Simulation summary

Crystal, Symmetry, System, Method, Remark, Result
Cd6S5Te, R3, -0.5% axial strain in the [1-100] direction, Stillinger-Weber (force field), -, strain energy Es 0.204 meV/atom; longitudinal stress in uniaxial tension (+) or compression (−) -0.469 GPa
AuCoO2, P6_3/mmc, "-2.25% [0001] uniaxial strain, lateral dimensions fixed", PBEsol, -, strain energy Es 7.472 meV/atom; longitudinal stress in uniaxial tension (+) or compression (−) -10.29 GPa
Pt4Ag3Sn, I4/mmm, "+2.4% biaxial strain in the (110) plane, other dimensions held", r2SCAN, -, strain energy Es 20.67 meV/atom; mean in-plane stress σ∥ (positive = tensile) 7.772 GPa
InVO4-III, -, under biaxial strain of +2% in the (001) plane, PET-MAD-S 1.6 (machine-learned potential), -, strain energy Es 6.009 meV/atom; mean in-plane stress σ∥ (positive = tensile) 3.500 GPa
CaCuO2, Cmmm, under biaxial strain of -1.5% in the (010) plane, HSE06, -, strain energy Es 4.994 meV/atom; mean in-plane stress σ∥ (positive = tensile) -4.596 GPa
Zn6SSe2Te3, Pm, "+3% biaxial strain in the (001) plane, other dimensions held", PET-OMat-S (machine-learned potential), -, strain energy Es 16.24 meV/atom; mean in-plane stress σ∥ (positive = tensile) 3.125 GPa
Co2HfSi2, I4/mmm, +3% axial strain in the [110] direction, PET-OMat-S (machine-learned potential), -, strain energy Es 9.780 meV/atom; longitudinal stress in uniaxial tension (+) or compression (−) 7.444 GPa
AuCuBr6, R-3, -2% biaxial strain in the (0001) plane, PET-OMat-S (machine-learned potential), -, strain energy Es 1.152 meV/atom; mean in-plane stress σ∥ (positive = tensile) -0.341 GPa
CoSc2O, R-3m, -1% axial strain in the [0001] direction, PET-OMat-S (machine-learned potential), -, strain energy Es 0.776 meV/atom; longitudinal stress in uniaxial tension (+) or compression (−) -1.646 GPa
Ag4CuIn3, P3m1, under biaxial strain of +1.6% in the (11-20) plane, PET-OMat-S (machine-learned potential), -, strain energy Es 2.228 meV/atom; mean in-plane stress σ∥ (positive = tensile) 1.166 GPa
Ni4Cu3Zn, I4/mmm, under biaxial strain of -2.4% in the (100) plane, PBEsol, -, strain energy Es 16.48 meV/atom; mean in-plane stress σ∥ (positive = tensile) -10.46 GPa
CsICl6, R-3, under biaxial strain of -4.5% in the (0001) plane, HSE06, doubtful: two programs disagree under PBEsol, strain energy Es 6.378 meV/atom